First-principles data

* hexagonal lanthana, point defect Cr_La, N↑ − N↓ equivalent to 2 μB at q = +1 and 3 μB at q = 0: HISS (remark: from an extrapolated curve; such barriers missed their lab check, and real ones can be far lower) classical capture barrier from the configuration-coordinate curves (electron capture at charge +1) 0.17 eV
* baddeleyite-type hafnia, N_O–N_O complex, at O sites with 3 Hf neighbors (average 2.08 Å) and 3 Hf neighbors (average 2.08 Å), spin moment 1 μB in the +3 charge state and 2 μB in the +2 charge state, with the +3 charge state in a metastable structure: DD-r2SCAN (remark: it has rearranged away from the named sites; the spin is unsure; such barriers missed their lab check, and real ones can be far lower) classical capture barrier from the configuration-coordinate curves (electron capture at charge +3) 1.83 eV, Marcus capture barrier (electron capture at charge +3) 1.53 eV
* alpha-aluminum oxide (R-3c, rhombohedral), point defect Ag_i, N↑ − N↓ equivalent to 2 μB at q = +3 and 1 μB at q = +2: HSE (remark: the same atoms are lower as another defect; such barriers missed their lab check, and real ones can be far lower) classical capture barrier from the configuration-coordinate curves (hole capture at charge +2) 0.00 eV, Marcus capture barrier (hole capture at charge +2) 0.00 eV
* zircon (ZrSiO4), point defect Al_Si, N↑ − N↓ equivalent to 1 μB at q = 0 and 0 μB at q = -1: DD-r2SCAN (remark: the same atoms are lower as another defect; the carrier changes its orbital on the way; from an extrapolated curve; such barriers missed their lab check, and real ones can be far lower) classical capture barrier from the configuration-coordinate curves (hole capture at charge -1) 0.00 eV